| compound | theory | remark | reaction energy with each species adsorbed separately [eV] |
|---|---|---|---|
| bond scission of adsorbed Al(C$_2$H$_5$)$_2$Br that gives Al(C$_2$H$_5$)Br* and C$_2$H$_5$* on the Al-terminated (110) surface of Al$_3$Ta | r2SCAN+rVV10//rev-vdW-DF2 | this method puts whole depositions too far uphill | 0.33 |